Computed values

W self-diffusion along the Σ11 (332)[1-10] symmetric tilt grain boundary in bcc W was studied in r2SCAN (remark: this method missed its lab check), where its W monovacancy formation energy equals 2.01 eV and its W self-interstitial formation energy equals 2.89 eV.